MnGa₂S₄ [P-3m1, trigonal] by rVV10+SOC (remark: not the ground state) -> density of states within about 0.2 eV of the Fermi energy 0.180 states/eV per atom, maximum local spin moment 4.227 Bohr magnetons, largest absolute orbital contribution to an atom's magnetic moment 0.004 Bohr magnetons
Cr₅Te [Cmmm, orthorhombic], at 8 GPa by r²SCAN -> density of states within about 0.2 eV of the Fermi energy 0.641 states/eV per atom